| crystal | case | functional | remark | log10 of the reaction probability per collision (250 °C) |
|---|---|---|---|---|
| bare TiN(100) | reaction [CH3O]* + Ru(EtCp)2 → EtCp* + [CH3O]Ru(EtCp) (Ru(EtCp)2 = bis(ethylcyclopentadienyl)ruthenium) at a full inhibitor layer of trimethoxy(phenyl)silane (bound by SiPh(OMe)3 → SiC8H11O2* + CH3O*; 1.1 per nm²), 1.78 nm² cell, gas at 10 Pa | transition-state theory on r2SCAN+rVV10 | not checked against measurements; no saddle was found; the products lie above the transition state; with estimated vibrations | -36.3 |